- triclinic Mg1 Mn1 O6 Re1 Tc1 in P1, No. 1: r2SCAN+U mass density 7.01 g/cc, energy relative to competing phases 45 meV/atom
- monoclinic Al1 Co1 Gd2 O6 in P2$_1$/c, No. 14: PBE mass density 7.72 g/cc, energy relative to competing phases 29 meV/atom, cohesion energy 6.18 eV/atom
- tetragonal Ba1 Cd1 H4 in I4$_1$/a, No. 88: r2SCAN mass density 4.38 g/cc, energy relative to competing phases 21 meV/atom, cohesion energy 2.38 eV/atom
- orthorhombic Br3 Sr1 Tl1 in Pnma, No. 62: r2SCAN mass density 4.80 g/cc, energy relative to competing phases 20 meV/atom, cohesion energy 3.41 eV/atom
- monoclinic Cu1 O3 V1 in P2$_1$/m, No. 11: r2SCAN mass density 4.93 g/cc, energy relative to competing phases 47 meV/atom, cohesion energy 5.29 eV/atom
- tetragonal Cu2 Na1 S4 Sb1 in I$\bar{4}$2m, No. 121: r2SCAN mass density 3.84 g/cc, energy relative to competing phases 63 meV/atom, cohesion energy 3.39 eV/atom
- cubic Cl1 Na1 O4 in F$\bar{4}$3m, No. 216: PBE mass density 1.97 g/cc, cohesion energy 2.95 eV/atom [experiment: Cl1 Na1 O4 (Cmcm): cohesive energy = 2.818 eV per atom; Cl1 Na1 O4 (orthorhombic, Cmcm): density = 2.5357 g/cm³]
- tetragonal Ag1 B1 S2 in I$\bar{4}$2d, No. 122: PBE mass density 4.64 g/cc, energy relative to competing phases 64 meV/atom, cohesion energy 3.96 eV/atom
- monoclinic Cl6 Ga1 W1 in P2$_1$/m, No. 11: r2SCAN+U+rVV10 mass density 3.49 g/cc, energy relative to competing phases 23 meV/atom
- K2TcCl6 in Fm-3m: r2SCAN+rVV10 mass density 2.82 g/cc, energy relative to competing phases -118 meV/atom, cohesion energy 3.53 eV/atom
- orthorhombic Li5 O4 Tl1 in Pmmn, No. 59: r2SCAN mass density 4.58 g/cc, energy relative to competing phases 85 meV/atom, cohesion energy 3.77 eV/atom
- hexagonal Cs1 Lu1 Te2 in P6$_3$/mmc, No. 194: r2SCAN+rVV10 mass density 6.26 g/cc, energy relative to competing phases -75 meV/atom, cohesion energy 4.17 eV/atom